Calculated properties

Sc6O5 (C2/m, No. 12), F substituting for O (F_O) (site 3 of 3), on 1 of 15 sublattice sites by BLYP (remark: doubtful: it includes the strain energy of another functional's geometry) -> substitution energy 1.92 eV
karrooite (MgTi2O5) (Cmcm), Te substituting for Mg, 1 in 6 by LDA (remark: doubtful: it includes the strain energy of another functional's geometry) -> substitution energy 7.35 eV
NbMoCo6 (Pmm2, No. 25), Fe substituting for Mo (Fe_Mo), on 1 of 4 sublattice sites by GGA-PBEsol -> substitution energy 0.93 eV
WMn4Ru (F-43m, No. 216), Mo substituting for W (Mo_W), on 1 of 4 sublattice sites by BLYP (remark: doubtful: it includes the strain energy of another functional's geometry) -> substitution energy 0.01 eV
TaNiAgAl (F-43m, No. 216), Au substituting for Ni (Au_Ni), on 1 of 8 sublattice sites by MACE-MPA-0 (machine-learned potential) -> substitution energy 0.40 eV
La2Zn3Al6 (P31m, No. 157), Zr substituting for La (Zr_La), on 1 of 6 sublattice sites by rev-vdW-DF2 (remark: doubtful: it includes the strain energy of another functional's geometry) -> substitution energy 1.40 eV
Nb3WCN3 (P3m1), B substituting for N (site 1 of 3), 1 in 12 by r²SCAN -> substitution energy 3.34 eV
Fr2LuAgBr6 (I4/mmm), S substituting for Br, 1 in 18 by r2SCAN+D4 -> substitution energy 2.62 eV
WVS2Se2 (P1, No. 1), Bi substituting for S (Bi_S) (site 4 of 4), on 1 of 8 sublattice sites by SevenNet-l3i5 (machine-learned potential) (remark: doubtful: it includes the strain energy of another functional's geometry) -> substitution energy 2.00 eV
VPt3 (Pm-3m), Ta substituting for Pt, 1 in 24 by HSE06 -> substitution energy -0.60 eV
A15 trichromium silicide, Na substituting for Si (Na_Si), on 1 of 8 sublattice sites by LDA (remark: doubtful: it includes the strain energy of another functional's geometry) -> substitution energy 6.51 eV
TiTa2V3C3 (P3m1), Fe substituting for V (site 1 of 3), 1 in 12 by HSE06 -> substitution energy 2.59 eV